1. gas-phase reaction SiH3OH → SiH2O + H2: transition-state theory on CCSD(T)//PBE0-D3(BJ) with Lindemann falloff (remark: the same calculation in ωB97M-V missed its lab check on main-group rates) log10 of the rate constant in s⁻¹ (300 °C, in 100 Pa of N2) -12.5